ωB97M-V//ωB97X-D3(BJ) predicts that the gas-phase reaction C6H5NH2 + cyclo[OSiH2OSiH2OSiH2] → C6H5NHSiH2OSiH2OSiH2OH (second reactant: a molecular model of a siloxane ring of three Si; surface modeled: silica) has a Eckart tunneling factor at the highest transition state (100 °C) of 1, a Eckart tunneling factor at the highest transition state (200 °C) of 1, a Eckart tunneling factor at the highest transition state (300 °C) of 1 and a Eckart tunneling factor at the highest transition state (400 °C) of 1.
ωB97M-V//ωB97X-D3(BJ) gives the gas-phase reaction SiCl3(CH2CH2CH3) + Si(OSiH3)3 → SiCl2(CH2CH2CH3) + SiCl(OSiH3)3 (second reactant: a molecular model of an E′ centre, which is a threefold Si with an unpaired electron; surface modeled: silica) a Eckart tunneling factor at the highest transition state (100 °C) of 1, a Eckart tunneling factor at the highest transition state (200 °C) of 1, a Eckart tunneling factor at the highest transition state (300 °C) of 1 and a Eckart tunneling factor at the highest transition state (400 °C) of 1.
ωB97M-V//ωB97X-D3(BJ) predicts that the gas-phase protolysis BF3 + HCl → BClF2 + HF has a Eckart tunneling factor at the highest transition state (100 °C) of 1.8, a Eckart tunneling factor at the highest transition state (200 °C) of 1.4, a Eckart tunneling factor at the highest transition state (300 °C) of 1.3 and a Eckart tunneling factor at the highest transition state (400 °C) of 1.2.
ωB97M-V//ωB97X-D3(BJ) predicts that the reaction of ZrF4 with HCl to form ZrClF3 and HF in the gas phase has a Eckart tunneling factor at the highest transition state (100 °C) of 1, a Eckart tunneling factor at the highest transition state (200 °C) of 1, a Eckart tunneling factor at the highest transition state (300 °C) of 1 and a Eckart tunneling factor at the highest transition state (400 °C) of 1.
ωB97M-V//ωB97X-D3(BJ) gives the gas-phase reaction HfCp2Cl2 + SiF(OH)(OSiH3)2 → Hf(OSiF(OSiH3)2)CpCl2 + CpH (second reactant: a molecular model of a silanol beside a fluoride; surface modeled: silica) a Eckart tunneling factor at the highest transition state (100 °C) of 2.8, a Eckart tunneling factor at the highest transition state (200 °C) of 1.9, a Eckart tunneling factor at the highest transition state (300 °C) of 1.5 and a Eckart tunneling factor at the highest transition state (400 °C) of 1.4.
ωB97M-V//ωB97X-D3(BJ) predicts that the gas-phase reaction between MoO2I2 and H2 yielding the addition product Mo(OH)2I2 has a Eckart tunneling factor at the highest transition state (100 °C, singlet path) of 980, a Eckart tunneling factor at the highest transition state (200 °C, singlet path) of 15, a Eckart tunneling factor at the highest transition state (300 °C, singlet path) of 4.5 and a Eckart tunneling factor at the highest transition state (400 °C, singlet path) of 2.7.
ωB97M-V//ωB97X-D3(BJ) predicts that the exchange reaction TiF4(g) + SiH2I2(g) → TiF3I(g) + SiH2FI(g) has a Eckart tunneling factor at the highest transition state (100 °C) of 1, a Eckart tunneling factor at the highest transition state (200 °C) of 1, a Eckart tunneling factor at the highest transition state (300 °C) of 1 and a Eckart tunneling factor at the highest transition state (400 °C) of 1.
ωB97M-V//ωB97X-D3(BJ) gives the gas-phase oxidative addition Ir(MeCp) + NH3 → IrH(MeCp)(NH2) a Eckart tunneling factor at the highest transition state (100 °C, triplet path) of 1, a Eckart tunneling factor at the highest transition state (200 °C, triplet path) of 1, a Eckart tunneling factor at the highest transition state (300 °C, triplet path) of 1 and a Eckart tunneling factor at the highest transition state (400 °C, triplet path) of 1.
ωB97M-V//ωB97X-D3(BJ) predicts that the gas-phase oxidative addition of N2H4 to PtCl2(CO) to form Pt(NH2)2Cl2(CO) (remark: spin-contaminated) has a Eckart tunneling factor at the highest transition state (100 °C) of 1.2, a Eckart tunneling factor at the highest transition state (200 °C) of 1.1, a Eckart tunneling factor at the highest transition state (300 °C) of 1.1 and a Eckart tunneling factor at the highest transition state (400 °C) of 1.
ωB97M-V//ωB97X-D3(BJ) predicts that the gas-phase reaction Hf(MeCp)2(CH3)2 + cyclo[OSiH2OSiH2OSiH2] → Hf(OSiH2OSiH2OSiH2CH3)(MeCp)2(CH3) (second reactant: a molecular model of a siloxane ring of three Si; surface modeled: silica) has a Eckart tunneling factor at the highest transition state (100 °C) of 1, a Eckart tunneling factor at the highest transition state (200 °C) of 1, a Eckart tunneling factor at the highest transition state (300 °C) of 1 and a Eckart tunneling factor at the highest transition state (400 °C) of 1.
ωB97M-V//ωB97X-D3(BJ) gives the gas-phase oxidative addition Pt(CH3)2 + CH3CH2I → Pt(C2H5)(CH3)2I a Eckart tunneling factor at the highest transition state (100 °C) of 1, a Eckart tunneling factor at the highest transition state (200 °C) of 1, a Eckart tunneling factor at the highest transition state (300 °C) of 1 and a Eckart tunneling factor at the highest transition state (400 °C) of 1.
ωB97M-V//ωB97X-D3(BJ) gives the gas-phase oxidative addition of CH3CH2I to Co(CO)2(NO) to form Co(C2H5)I(CO)2(NO) (remark: spin-contaminated) a Eckart tunneling factor at the highest transition state (100 °C) of 1.3, a Eckart tunneling factor at the highest transition state (200 °C) of 1.2, a Eckart tunneling factor at the highest transition state (300 °C) of 1.1 and a Eckart tunneling factor at the highest transition state (400 °C) of 1.1.
ωB97M-V//ωB97X-D3(BJ) predicts that the reaction of GeCl4 with HCOOH to form GeCl3OCHO and HCl in the gas phase has a Eckart tunneling factor at the highest transition state (100 °C) of 1.2, a Eckart tunneling factor at the highest transition state (200 °C) of 1.1, a Eckart tunneling factor at the highest transition state (300 °C) of 1.1 and a Eckart tunneling factor at the highest transition state (400 °C) of 1.1.
ωB97M-V//ωB97X-D3(BJ) gives the gas-phase reaction HCl + Si(OH)(OSiH3)3 → H2O + SiCl(OSiH3)3 (second reactant: a molecular model of a lone silanol; surface modeled: silica) a Eckart tunneling factor at the highest transition state (100 °C) of 1, a Eckart tunneling factor at the highest transition state (200 °C) of 1, a Eckart tunneling factor at the highest transition state (300 °C) of 1 and a Eckart tunneling factor at the highest transition state (400 °C) of 1.
ωB97M-V//ωB97X-D3(BJ) gives the gas-phase oxidative addition Ir(acac)(CO)2 + N2H4 → Ir(acac)(NH2)2(CO)2 (acac: acetylacetonate) (remark: spin-contaminated) a Eckart tunneling factor at the highest transition state (100 °C) of 1.3, a Eckart tunneling factor at the highest transition state (200 °C) of 1.2, a Eckart tunneling factor at the highest transition state (300 °C) of 1.1 and a Eckart tunneling factor at the highest transition state (400 °C) of 1.1.
ωB97M-V//ωB97X-D3(BJ) predicts that the gas-phase protolysis MoH2Cp2 + N2H4 → MoH2(NH2NH)Cp + CpH has a Eckart tunneling factor at the highest transition state (100 °C) of 2.7, a Eckart tunneling factor at the highest transition state (200 °C) of 1.9, a Eckart tunneling factor at the highest transition state (300 °C) of 1.5 and a Eckart tunneling factor at the highest transition state (400 °C) of 1.4.
ωB97M-V//ωB97X-D3(BJ) gives the exchange reaction WF6(g) + Al(CH3)3(g) → W(CH3)F5(g) + Al(CH3)2F(g) a Eckart tunneling factor at the highest transition state (100 °C) of 1, a Eckart tunneling factor at the highest transition state (200 °C) of 1, a Eckart tunneling factor at the highest transition state (300 °C) of 1 and a Eckart tunneling factor at the highest transition state (400 °C) of 1.
ωB97M-V//ωB97X-D3(BJ) predicts that the gas-phase protolysis Co(acac)2 + HCOOH → Co(HCOO)(acac) + Hacac (Hacac: acetylacetone (enol), acac: acetylacetonate) has a Eckart tunneling factor at the highest transition state (100 °C) of 1, a Eckart tunneling factor at the highest transition state (200 °C) of 1, a Eckart tunneling factor at the highest transition state (300 °C) of 1 and a Eckart tunneling factor at the highest transition state (400 °C) of 1.
ωB97M-V//ωB97X-D3(BJ) predicts that gas-phase abstraction from MoO2I2 by CH3 to form MoO2I and CH3I has a Eckart tunneling factor at the highest transition state (100 °C) of 1, a Eckart tunneling factor at the highest transition state (200 °C) of 1, a Eckart tunneling factor at the highest transition state (300 °C) of 1 and a Eckart tunneling factor at the highest transition state (400 °C) of 1.
ωB97M-V//ωB97X-D3(BJ) predicts that the gas-phase reaction between CrO2Cl2 and CH3OH yielding the addition product CrO(CH3O)(OH)Cl2 has a Eckart tunneling factor at the highest transition state (100 °C) of 2.7, a Eckart tunneling factor at the highest transition state (200 °C) of 1.8, a Eckart tunneling factor at the highest transition state (300 °C) of 1.5 and a Eckart tunneling factor at the highest transition state (400 °C) of 1.3.
ωB97M-V//ωB97X-D3(BJ) predicts that the gas-phase abstraction WF6 + H → WF5 + HF has a Eckart tunneling factor at the highest transition state (100 °C) of 64, a Eckart tunneling factor at the highest transition state (200 °C) of 9, a Eckart tunneling factor at the highest transition state (300 °C) of 4 and a Eckart tunneling factor at the highest transition state (400 °C) of 2.6.
ωB97M-V//ωB97X-D3(BJ) predicts that gas-phase abstraction from In(CH3)3 by CH3 to form In(CH2)(CH3)2 and CH4 has a Eckart tunneling factor at the highest transition state (100 °C) of 11, a Eckart tunneling factor at the highest transition state (200 °C) of 4, a Eckart tunneling factor at the highest transition state (300 °C) of 2.5 and a Eckart tunneling factor at the highest transition state (400 °C) of 1.9.
ωB97M-V//ωB97X-D3(BJ) gives the gas-phase silylation SiH(CH3)3 + Si2H6 → CH3SiH(CH3)SiH3 + SiH3CH3 a Eckart tunneling factor at the highest transition state (100 °C) of 1.1, a Eckart tunneling factor at the highest transition state (200 °C) of 1.1, a Eckart tunneling factor at the highest transition state (300 °C) of 1 and a Eckart tunneling factor at the highest transition state (400 °C) of 1.
ωB97M-V//ωB97X-D3(BJ) gives the gas-phase ligand exchange Ti(N(CH3)2)4 + SiH2Cl2 → Ti(N(CH3)2)3Cl + SiH2ClN(CH3)2 a Eckart tunneling factor at the highest transition state (100 °C) of 1, a Eckart tunneling factor at the highest transition state (200 °C) of 1, a Eckart tunneling factor at the highest transition state (300 °C) of 1 and a Eckart tunneling factor at the highest transition state (400 °C) of 1.